Calculated properties

CaLuPt2 [Fm-3m, No. 225] | r²SCAN | volume per atom 20.0 Å^3/atom
GdZrSb [I4/mmm, No. 139], (001) surface plane | RPBE | dissociative chemisorption energy of CH4 with fragments on neighbouring sites at the RPBE level 0.54 eV
YAlSi [Cmcm], (130) surface | r²SCAN | electron work function 3.92 eV
Si: the Si(001) surface with 2 F and 1 Si added, structure 9c8159 | Our DFT code (PBEsol) | energy referenced to the starting point 0.26 eV
Ac2OsSiAs [P4/nmm, No. 129] | r²SCAN | volume per atom 27.5 Å^3/atom
BaPtAs [P-6m2], (10-11) surface | r²SCAN | surface energy γ 0.64 J/m2
LiMgPtSb [F-43m, No. 216], compare: mixture | PBEsol against the same mixture | PBEsol energy relative to the mixture of competing phases 83 meV per atom
Hg in Al16Ga14In6N36 | HSE06 momentum matrix elements and transition energies | rate coefficient for radiative electron capture 0.383 10⁻¹³ cm³/s
Nd2TeS2 [P-3m1] | r²SCAN+rVV10 (remark: 4f levels left out) | computed Eg 1.86 eV
VW [P4/nmm, No. 129], (102) surface plane | GGA-PBE | surface energy γ 2.90 J/m2
Tl2CdO2Cl4 [C2/m, No. 12] | r²SCAN+rVV10 | density 5.86 g/cm³ | energy relative to the most stable decomposition products 16 meV per atom | atomization energy per atom 2.94 eV atom⁻¹
PaAl4 [Cmmm, No. 65] | r²SCAN | density 6.05 g/cm³ | atomization energy per atom 4.28 eV atom⁻¹ | density of states at the Fermi level 0.74 per eV per atom
Hf4Ge5Te3 [C2/m, No. 12] | r²SCAN | net magnetic moment μ 0.00 μB/atom
Sr2PtAg [Amm2] | GGA-PBE | computed Eg 0.00 eV
OsPBr [P21/c, No. 14] | r²SCAN+rVV10 | formation energy from the elements -0.15 eV atom⁻¹
EuCuSeF [P4/nmm] | r²SCAN (remark: the magnetic order is undecided) | largest atom-resolved magnetic moment 6.73 μ_B | spontaneous magnetization 1.15 T | energetic preference for ferromagnetism over the lowest-lying alternative ordering 0.0 meV per magnetic atom
Li2PdO3 [C2/m, No. 12] | r²SCAN+rVV10 | net magnetic moment μ 0.00 μB/atom
LiMgFe4P4 [P-3m1], (0001) surface | PET-MAD (on structures that it relaxed, not DFT) | N2 dissociation barrier starting from the gas-phase molecule, with energies and relaxed structures from a machine-learned interatomic potential 2.65 eV | dissociation barrier of adsorbed N2 (MLIP, on MLIP-relaxed structures) 2.82 eV
MoS2: monolayer MoS2 with 2 Ni and 1 Re added, and 1 Mo and 1 S removed, structure 5ef1a2 | Our DFT code (PBEsol) | energy referenced to the starting point -0.28 eV
Sr in a 400 nm thick Ga19In17N36 layer doped to 1 × 10¹⁷ cm⁻³ | VASP (PBE+U) | transition level referenced to the VBM 0.7518 eV | log10(τ_SRH) -9.17 s | voltage at open circuit 1.19 V | log10 of the dark current density -15.1 A/cm²
AuIn2 (C1) phase at In richness 0.2 | PBE surface energies in the Wulff construction | contribution of {100} facets to the total surface area 0.000 %
magnesium-doped GaP with a dopant concentration of 10^18.4 cm⁻³, annealed at 550 °C after growth at 720 °C, an anion share of 0.5 and a hydrogen partial pressure of 10^−1 bar | VASP (PBEsol with hybrid band edges) | decimal logarithm of the hole number density per cubic centimetre 17.73 | acceptor binding energy 0.0392 eV | chemical-potential supersaturation 0.302 eV
Hf2PdPt5 [P-62m, No. 189] | r²SCAN | net magnetic moment μ 0.00 μB/atom
YInF6 [R-3, No. 148] | HSE06 | computed Eg 8.26 eV